Calculated properties

the post-reactive complex in the gas-phase reaction of ZrHF$_{3}$ with H$_{2}$ to give ZrH$_{2}$F$_{2}$ and HF (multiplicity = 1) was studied in PW6B95-D3(BJ)//ωB97X-D3(BJ) (remark: not checked against measurements), where its ΔH_298 with respect to the isolated reactants equals 188.5 kJ mol⁻¹.
Within optB88-vdW//rev-vdW-DF2, the reaction H2* → 2 H* on Si-terminated tetragonal WSi2(112) precovered with 12.1 O per nm² (1.24 nm² cell) (remark: the same calculation in rev-vdW-DF2 missed its lab check on clean surfaces' barriers; the surface itself rearranges; the barrier may be too high, as the path starts above the reactants' lowest state; the layer rearranges into a higher form than its reference, and a lower one may exist; may include a further rebuilding of the surface) is found to have an energy barrier for the surface reaction from the adsorbed initial state of 1.00 eV.
Within transition-state theory on rev-vdW-DF2//r²SCAN+rVV10, the etch step (*Ge)2(*GeH)Ge(SH) + H2O(g) → (*Ge)2(*GeH)Ge(OH) + H2S(g) (H2O replacing SH) on Ge(100)-(2×1) slab, one SH plus one H per dimer, every SH on the same row side (site Ge, bonds at the start: S 2.26 Å, Ge 2.45 Å, Ge 2.46 Å, Ge 2.50 Å, 1.28 nm² cell) (remark: r2SCAN+rVV10 missed its lab check on barriers) is found to have a log10 of the rate per empty site in s⁻¹ for gas-phase reactant at 1 Torr crossing the barrier at 25 °C of -10.5, a log10 of the rate per empty site in s⁻¹ for gas-phase reactant at 1 Torr crossing the barrier at 250 °C of -5.2, a log10 of the rate per empty site in s⁻¹ for gas-phase reactant at 1 Torr crossing the barrier at 600 °C of -2.3, a base-10 logarithm of the forward rate constant in s⁻¹ at 25 °C, with the adsorbed state as the initial state of -6.2, a base-10 logarithm of the forward rate constant in s⁻¹ at 250 °C, with the adsorbed state as the initial state of 1.4 and a base-10 logarithm of the forward rate constant in s⁻¹ at 600 °C, with the adsorbed state as the initial state of 5.5.
Within rev-vdW-DF2, MeCp-covered Rh(100) (in-plane cell area 1.16 nm²) (remark: a forced packing, past saturation) is found to have an eΦ at an adsorbate coverage of 4.3 per nm² of 3.92 eV and a Bader net charge per adsorbed species (mean) at 4.3/nm² of -0.27 e.
Within LAK with a full core hole on r²SCAN geometries, an O atom (neighbours Zn at 1.97 Å (which has 4 O), Ga at 2.02 Å (5 O), Zn at 2.10 Å (5 O), In at 2.16 Å (6 O)) in a-In–Ga–Zn–O with cation ratio In:Ga:Zn = 1:3:6 (no defects, quench #5, broadening = 1 eV, energy calibrated to expt. ZnO peak) (remark: such values missed their lab check; a learned potential made the glass) is found to have a photon energy at which the O K-edge absorption cross section first reaches 0.25 Mb of 531.64 eV, a normalized first moment of the O K-edge XAS spectrum over 528–548 eV of 538.65 eV, an oxygen K-edge absorption peak energy (1st of 2 peaks) of 534.3 eV and an energy of the 2nd of 2 peaks in the O K-edge XANES of 538.9 eV.
Within transition-state theory with Eckart tunneling on ωB97M-V//ωB97X-D3(BJ), the reaction of RuF5 with CH3OH to form Ru(CH3O)F4 and HF in the gas phase (remark: this method missed its lab check on rates; in ωB97M-V at 300 °C it's limited by collisions, so only an upper bound; overstated, as the saddle lies below the reactants) is found to have a log10 rate constant (cm3 molecule-1 s-1, 100 °C, high-P limit) of -9.4, a log10 rate constant (cm3 molecule-1 s-1, 200 °C, high-P limit) of -9.3, a log10 rate constant (cm3 molecule-1 s-1, 300 °C, high-P limit) of -9.3 and a log10 rate constant (cm3 molecule-1 s-1, 400 °C, high-P limit) of -9.3.
the gas-phase dissociation Rh(CO)(PMe3) → Rh(PMe3) + CO was studied in CCSD(T)//ωB97X-D3(BJ) (remark: not checked against measurements), where its BDE at 0 K equals 1.78 eV.
Within r²SCAN on r²SCAN+rVV10 geometries, a surface O atom (bonded to 2 Al, and to Al of the adsorbate; 2.2 Å below the adsorbate-free surface's top heavy atom) beside the adsorbed product of the step O-H* + AlMe3 → O-AlMe2* + CH4 on Al$_{2}$O$_{3}$ (amorphous, 7.2 surface OH per nm²) (θ = 0.90 nm⁻²) (remark: one small patch, and a learned potential made the glass; the surface is metastable, as it has a lower form; the product may have lower forms) is found to have a Bader charge on O in the ground state of -1.67 e and a Q$_{Bader}$ of O (final state, incl. core-hole charge) of -0.95 e.
the reaction IrF$_{6}$* → IrF$_{5}$* + F* on Si-terminated IrSi(011) (axes b < a < c) precovered with 7.6 Si per nm² (in-plane cell area 1.57 nm²) was studied in r²SCAN+rVV10//rev-vdW-DF2 (remark: the same calculation in rev-vdW-DF2 missed its lab check on clean surfaces' barriers; the surface itself rearranges; an adsorbed state may be short-lived; it may split as it lands; further bonds break past the saddle), where its energy barrier for the surface reaction from the adsorbed initial state equals 0.16 eV.
SiMe3Cl adsorbed on TiN(111), with a full layer of F in the places of the next N (molecular adsorption, coverage 1.08 nm⁻²) was studied in r²SCAN+rVV10 (remark: not checked against measurements; an idealized termination; at best metastable, as a reacted form is lower in r2SCAN+rVV10), where its adsorbate binding energy E$_{b}$ (more negative = stronger binding) equals -0.36 eV.
Within ωB97M-V//r²SCAN+rVV10, the ligand transfer F* + SiCl2(CH3)2 → Cl* + SiFCl(CH3)2, which hands Cl to a top Al atom (originally bonded to 5 F) on (11$\bar{2}$0) facet of α-AlF$_{3}$ (surface area of 1.39 nm² per cell) (remark: r2SCAN+rVV10 missed its lab check on barriers) is found to have an activation barrier relative to the adsorbed state of 0.54 eV, a transition-state energy vs. reactants at infinite separation of -0.61 eV and a reverse barrier height referenced to the adsorbed products of 0.52 eV.
Ruthenium substituting for zinc (Ru$_{\mathrm{Zn}}$) in wurtzite ZnO (#186) (charge 0, spin 2, about Cs symmetry, nucleus: O with 4 Zn at 1.96 to 1.98 Å, 5.0 Å from the atom with the most spin, mean of 4 alike) was studied in PBEsol on HSE06 geometries, where its ¹⁷O isotropic hyperfine coupling constant equals -0.64 MHz, its ¹⁷O anisotropic HFCC A$_{aniso}$ (A∥ = A$_{iso}$ + 2A_aniso) equals -0.20 MHz and its N↑ − N↓ in the atom's Voronoi cell equals 0.004 electrons.